Simulation summary

interstitial O near the interface of amorphous HfO2 on amorphous InGaZnO4, 3.9 Å into the amorphous HfO2 from interface 1, bonded to 3 Hf + 1 O at charge +2, bonded to 3 Hf at charge -2 / HSE06 (remark: one site in one model; a metastable level; the glass itself may hold the carrier; includes a wider rearrangement of the stack; the defect moves or rebonds away from this site; not converged with the cell's size; its depth differs with its charge; this method missed its lab check; includes rebonding) / configuration coordinate displacement ΔQ for the -1/-2 transition 44.5 amu^½ Å
InGaZnO4 (P2/m), missing O atom, with its cations ordered, on the O site with 3 In + 1 Zn neighbours at a mean 2.12 Å, net spin 1 μB at charge +1 and 0 μB at charge 0, in a metastable form at charge 0 / r2SCAN (remark: one charge is never the lowest (negative U)) / configuration coordinate displacement ΔQ for the +1/0 transition 6.02 amu^½ Å / maximum atomic displacement between charge states +1 and 0 0.64 Å
polar orthorhombic HfO2 (Pca2_1), Ti on the Hf site, net spin 1 μB at charge -1 and 2 μB at charge -2 / r2SCAN / configuration coordinate displacement ΔQ for the -1/-2 transition 1.33 amu^½ Å / maximum atomic displacement between charge states -1 and -2 0.11 Å
Si, pair made of substitutional S and a Ni interstitial defect, net spin 1 μB at charge +1 and 0 μB at charge 0, in a metastable form at charge +1 / DD-r²SCAN (remark: it has rearranged away from the named sites) / configuration coordinate displacement ΔQ for the +1/0 transition 2.72 amu^½ Å / maximum atomic displacement between charge states +1 and 0 0.24 Å
beta-Si3N4, Sn on the Si site, net spin 1 μB at charge -1 and 0 μB at charge -2 / HISS (remark: one charge is never the lowest (negative U); it has rearranged away from the named sites) / configuration coordinate displacement ΔQ for the -1/-2 transition 15.48 amu^½ Å / maximum atomic displacement between charge states -1 and -2 1.38 Å
4H-SiC (P63mc), Hg on Si's site, on the hexagonal site of Si, net spin 2 μB at charge 0 and 1 μB at charge -1 / HISS / configuration coordinate displacement ΔQ for the 0/-1 transition 1.38 amu^½ Å / maximum atomic displacement between charge states 0 and -1 0.08 Å
single oxygen vacancy near the interface between (100)-oriented orthorhombic Hf0.5Zr0.5O2 and the amorphous SiO2 beneath it, 1.8 Å into the orthorhombic Hf0.5Zr0.5O2 from interface 1, at a site bonded to 2 Hf + 1 Zr / HSE06 (remark: one site in one model; this method missed its lab check; includes rebonding) / configuration coordinate displacement ΔQ for the 0/-2 transition 6.8 amu^½ Å
cubic diamond (C), substitutional Ru, net spin 1 μB at charge +1 and 0 μB at charge 0 / DD-r²SCAN / configuration coordinate displacement ΔQ for the +1/0 transition 0.22 amu^½ Å / maximum atomic displacement between charge states +1 and 0 0.02 Å
alpha-quartz SiO2 (P3_221), Ga on the Si site, net spin 2 μB at charge +1 and 1 μB at charge 0, in a metastable form at charge 0 / r2SCAN (remark: one charge would lose its carrier to a band) / configuration coordinate displacement ΔQ for the +1/0 transition 0.63 amu^½ Å / maximum atomic displacement between charge states +1 and 0 0.03 Å
GaN, Ge on the N site, net spin 1 μB at charge 0 and 0 μB at charge -1 / HISS / configuration coordinate displacement ΔQ for the 0/-1 transition 1.55 amu^½ Å / maximum atomic displacement between charge states 0 and -1 0.08 Å
diamond-cubic Ge (Fd-3m), C on Ge's site next to interstitial H, net spin 1 μB at charge 0 and 0 μB at charge -1, in a metastable form at charge 0 / HSE06 (remark: it has rearranged away from the named sites) / configuration coordinate displacement ΔQ for the 0/-1 transition 3.82 amu^½ Å / maximum atomic displacement between charge states 0 and -1 0.35 Å
beta-Ga2O3, N interstitial defect, net spin 1 μB at charge 0 and 0 μB at charge -1, in a metastable form at charge 0 / HSE06 / configuration coordinate displacement ΔQ for the 0/-1 transition 2.70 amu^½ Å / maximum atomic displacement between charge states 0 and -1 0.21 Å